With HSE06, we obtain for the (100) facet of Ba2MgF6 (barium magnesium fluoride) [I4/mmm, no. 139] (4.0 Å film) an average nearest-neighbor distance of 2.211 Å, a z_max − z_min of the slab's atomic positions of 4.191 Å and a shortest interatomic contact of 1.904 Å. Calculations on NbVSn2S6Se2 [Cm, no. 8] with PET-OMat-S (machine-learned potential) yield a volume of 23.9 Å3/atom. With PBEsol, we obtain for the neutral Bi vacancy (VBi) in Ga2PBi [I-42d, no. 122] (32-atom cell, from the pure elements) a formation energy of 2.28 eV. Calculations on PtNi3Si4 (platinum nickel silicide) [P21/m, no. 11] with HSE06 yield a density of electronic states g(E) within roughly 0.4 eV on either side of the Fermi level of 0.204 states/eV per atom. With r2SCAN, we obtain for Eu2PI(11-20) surface [R-3m, no. 166] (6.4 Å film) a surface energy of 0.79 J m⁻². Calculations on the neutral Cr vacancy (VCr) in 2H-chromium disulfide (24-atom cell) with TPSS yield a net spin magnetic moment per cell of 2 μ_B and a maximum site-projected spin moment of 1.014 μ_B. Calculations on the (001) facet of Nb-Pt compound Nb2Pt3 [Immm, no. 71] (7.1 Å film) with HSE06 (remark: doubtful: it includes the strain energy of another functional's geometry) yield a surface energy of 2.74 J m⁻². With PBEsol+D3(BJ), we obtain for the neutral Cu interstitial (Cu_i) in La3Si2N3O4 [I-4m2, no. 119] (60-atom cell, from the pure elements) (remark: doubtful: it includes the strain energy of another functional's geometry) a formation energy of 4.61 eV. With HSEsol+SOC, we obtain for a (001) slab of CuBiO3 (copper bismuth oxide) (about 13 Å thick (on the ordered crystal's own axes)) a calculated bandgap energy of 1.70 eV. With WC, we obtain for Te substituting for Bi (site 1 of 2) in NaScBi2O6 [R3] (25% Te) (remark: doubtful) a net spin magnetic moment per cell of 0.972 μ_B and a maximum site-projected spin moment of 0.159 μ_B. Calculations on a P atom occupying a Se lattice site (PSe) (site 1 of 2) in NbSe2Br2 [C2/m, no. 12] (1 in 20) with r2SCAN+D3(BJ) yield a calculated largest gap near E_F of 0.548 eV and a calculated E_gap (HOMO-LUMO) of 0.548 eV. With HSE06, we obtain for the neutral W vacancy (VW) in Ta6WC7 (tantalum tungsten carbide) [C2/m, no. 12] (56-atom cell) a density of electronic states g(E) within roughly 0.4 eV on either side of the Fermi level of 0.250 states/eV per atom.